compound & space group & case & theory & remark & result \\
\hline
4H-SiC & P63mc & interstitial N, 4H polytype, charge 0, Cs symmetry, local vibrational mode: the 2nd highest of 4, mostly of atoms other than the defect's N & DFT-r2SCAN & - & harmonic wavenumber 1053 cm-1; harmonic wavenumber (¹⁵N in place of ¹⁴N at the defect's N) 1053 cm-1; harmonic wavenumber (¹³C in place of ¹²C at a C 1.38 Å from the defect's N) 1021 cm-1 \\
free-standing HfO$_2$ slab (parent phase: polar orthorhombic Pca21, orientation: (100), cation layers: 6) & - & polar axis c, with 2 NH3 taken up on each face per 25 Å² cell & r2SCAN+rVV10 & not checked against measurements; it may have no barrier to the lower form; sensitive to the arrangement of H; only metastable; the k-mesh can miss a band edge & ionisation energy (mean of both faces) 4.24 eV; electron affinity (mean of both faces) 0.61 eV; calculated band gap (counting any surface states) 3.63 eV \\
bare TiN(100) surface & - & reaction [C4H10O3Si]H* + Ru(EtCp)2 → [C4H10O3Si]Ru(EtCp)* + EtCpH (Ru(EtCp)2 = bis(ethylcyclopentadienyl)ruthenium) at a full inhibitor layer of butyltrihydroxysilane (bound by Si(nBu)(OH)3 → SiC4H11O3* + ½ H2; 5.6 per nm²), less one molecule per cell,, 1.78 nm² cell, gas at 10 Pa & transition-state theory on r2SCAN+rVV10 & not checked against measurements; from a constrained structure, not a true saddle; with estimated vibrations & Arrhenius activation energy of the reaction from the adsorbed state (250 °C) 5.94 eV; log10 of the prefactor of the reaction from the adsorbed state in s⁻¹ (250 °C) 13.5; log10 of the rate constant of the reaction from the adsorbed state in s⁻¹ (250 °C) -43.7; log10 of the reaction probability per collision (250 °C) -56.7 \\
a-InGaZnO$_4$ cooled at a rate of 3 × 10¹² K/s & - & Zn atom (bonded to 4 O at 1.93 to 2.05 Å), defect-free, quenched sample 3 & HSE06 on r2SCAN geometries & such values missed their lab check; a learned potential made the glass & quadrupole coupling C_Q of ⁶⁷Zn 29.1 MHz \\
Pca2₁ HfO$_2$ with 6.25% Gd on cation sites, compensated by vacancies on 1.56% of O sites & - & (111) film at +2% biaxial strain, one quasi-random Hf30Gd2O63 cell & r2SCAN+rVV10 & not checked against measurements & mean static permittivity (at fixed strain) 24.3; static permittivity normal to the film (at fixed strain) 22.6; mean optical permittivity 4.67; static permittivity along the long axis a (at fixed strain) 20.2; static permittivity along b (at fixed strain) 25.5; static permittivity along the polar axis c (at fixed strain) 27.1 \\
holes self-trapped as a peroxide in the +2 charge state in amorphous indium gallium oxide (In:Ga atomic ratio 2:1) & - & on atoms within a few Å of an O site at the top of the valence band, originally bonded to In at 2.14 Å, In at 2.19 Å, In at 2.20 Å, In at 2.27 Å, Fermi level at the conduction band minimum, against the perfect film & DFT-r2SCAN & a learned potential made the glass; not checked against measurements, and a related check on crystals missed; one site in one model & formation energy (charge +2) 1.94 eV \\
InSb (indium(III) antimonide) & F-43m & γ-line for a rigid shift of 1/2[1-10] on the (111) plane, in the shuffle set, under 2% compressive biaxial strain in the plane & HSE06 on r2SCAN geometries & not checked against measurements; the cell has little or no gap & unstable stacking fault energy (relaxed only along the normal) 748 mJ/m² \\
tetragonal (P42/nmc) HfO2 with Si on 6.25% of the cation sites & - & stress-free, one quasi-random Hf30Si2O64 cell & HSE06 on r2SCAN+rVV10 geometries & not checked against measurements; the tetragonal cell is distorted, and is tetragonal only on average & highest filled level relative to the polar Pca21 phase's (aligned at the anions) -0.07 eV; lowest empty level relative to the polar Pca21 phase's (aligned at the anions) 0.09 eV \\
V_O defect in amorphous In-Ga-Zn oxide, In/Ga/Zn = 1/1/2 & - & 162-atom sample no. 8 & DFT-HSE06 & a learned potential made the glass; not checked against measurements; the RPA puts such levels lower in energy & transition level below conduction band (+2/0, between each charge's most stable site) -0.07 eV \\
the reactant complex of the gas-phase ligand exchange Ru(CH3)Cp(CO)2 + AlH3 → RuHCp(CO)2 + AlH2(CH3) & - & singlet & PW6B95-D3(BJ)//ωB97X-D3(BJ) & not checked against measurements & enthalpy at 298 K relative to the separated reactants -31.1 kJ/mol \\
amorphous 1:1:4 indium-gallium-zinc oxide & - & O atom (bonded to 1 Ga and 3 Zn; 3.63 Å from the defect) at an O vacancy holding two H (charge 0; as two H on metals; the missing O was bonded to 2 Ga and 1 Zn; nearest metals Zn at 1.9 Å, Ga at 1.9 Å, Ga at 2.1 Å, Ga at 3.0 Å and Ga at 3.1 Å) & LAK on r2SCAN geometries & such values missed their lab check; a learned potential made the glass; includes a lasting rearrangement of the glass & quadrupole coupling C_Q of ¹⁷O 2.88 MHz \\
unimolecular gas-phase decomposition of NbF$_5$(CO) to NbF$_5$ + CO & - & - & ωB97M-V//ωB97X-D3(BJ) & not checked against measurements & bond dissociation energy at 0 K 0.31 eV \\
interstitial C at the Σ5 (210)[001] symmetric tilt grain boundary in CsCl-type RuAl & - & 0.84 solute atoms per nm² & DFT-PBEsol & not checked against measurements & segregation energy from the same sort of site in bulk RuAl (negative if bound) (most stable site) -0.67 eV \\
gas-phase dissociation TiCl3(acac) → TiCl3 + acac & - & acac: acetylacetonato & PBE0-D3(BJ)//ωB97X-D3(BJ) & not checked against measurements & bond dissociation energy at 0 K 3.74 eV \\
zinc-blende boron phosphide & - & point defect As$_{\mathrm{i}}$, charge -1 & DFT-r2SCAN & - & on-site force constant of As (softest direction) 8.8 eV/Å²; on-site force constant of As (intermediate direction) 25.6 eV/Å²; on-site force constant of As (stiffest direction) 35.5 eV/Å² \\
β-Si3N4(0001) with 6.0 NH2 and 6.0 NH per nm² & - & reaction Hf-N-H* + BCl3 → Hf-N-BCl2* + HCl (next cycle's ligand exchange; following N-H* + HfCl4 → N-HfCl3* + HCl and then N-HfCl3* + NH3 → N-HfCl2(NH2)* + HCl and then N-HfCl2(NH2)* + NH3 → N-HfCl(NH2)2* + HCl and then N-HfCl(NH2)2* + NH3 → N-Hf(NH2)3* + HCl; the grafted Hf is bonded to one N and two NH2 of the surface), 1.50 nm² cell & RPBE//r2SCAN+rVV10 & r2SCAN+rVV10 missed its lab check on barriers & activation barrier (from an intermediate) 0.79 eV; transition-state energy (relative to the separated reactants) -0.72 eV; reverse barrier (from an intermediate) 1.25 eV; overall barrier (largest rise from any state to a later one, desorption included) 0.89 eV \\
gaseous AgF2⁻ & - & singlet, anion of: silver difluoride & ωB97X-D3(BJ) & - & Ag-F distance (center to ligand) 2.043 Å; F-Ag-F angle 180 degrees \\
Al interstitial in a-WO$_3$ & - & charge +3, Fermi level at mid-gap, mean over cells' lowest sites & HSE06 on r2SCAN geometries & not checked against measurements; a learned potential made the glass & solution energy (against a free Al atom) -12.60 eV \\
gaseous AuI2 & - & name: gold diiodide & ωB97X-D3(BJ) & - & Au-I distance (center to ligand) 2.484 Å; I-Au-I angle 180 degrees \\
RhH(PF$_3$)$_4$* dissociation into RhH(PF$_3$)$_3$* and PF$_3$* on Rh(111) & - & - & RPBE//rev-vdW-DF2 & no saddle was found on the path & energy of the proposed path's top relative to the gas-phase reactant 1.43 eV \\
gas-phase dissociative ionization e⁻ + Et2O → CH3CH2OCH2CH2 + H⁺ + 2 e⁻ & - & parent molecule: diethyl ether & ωB97M-V//ωB97X-D3(BJ) & - & thermochemical threshold energy at 0 K 17.77 eV \\
reaction 3 MoO2Cl2(g) + 4 H2(g) → Mo(s) + 2 MoOCl3(g) + 4 H2O(g) & - & - & RPBE//rev-vdW-DF2 & this method missed its lab check, putting depositions too far uphill & electronic reaction energy 0.94 eV; reaction free energy with each gas at 1 bar (200 °C) 1.73 eV; reaction free energy with each gas at 1 bar (300 °C) 1.75 eV; reaction free energy with each gas at 1 bar (400 °C) 1.77 eV \\
cation-codoped polar orthorhombic Hf$_{0.5}$Zr$_{0.5}$O$_2$ containing Gd (3.12% of cation sites) and Ta (3.12% of cation sites) & - & stress-free, one quasi-random Hf15Zr15GdTaO64 cell, uniform polarization reversal through the tetragonal structure & DFT (LDA) & the same calculation in r2SCAN+rVV10 missed its lab check; real films switch at far lower fields & intrinsic coercive field from the path's steepest slope (forward) 13.6 MV/cm; intrinsic coercive field from the path's steepest slope (backward) 13.7 MV/cm \\
fluorinated monoclinic ZrO2(-111), with 18.0 F per nm² & - & reaction Zr* + 4 F* + 4 CH3OH(g) → Zr vacancy + Zr(OCH3)4(g) + 4 HF(g) at a top Zr atom (originally bonded to already come out onto the surface, 6.4 Å from its site, and has 6 F), in a rebuilt form of the surface, 1.33 nm² cell & ωB97M-V//r2SCAN+rVV10 & r2SCAN+rVV10 missed its lab check on which materials etch; the surface has many rebuilt forms, and lower ones may exist; the surface is metastable, as it has a lower form & overall reaction energy per atom removed 4.38 eV \\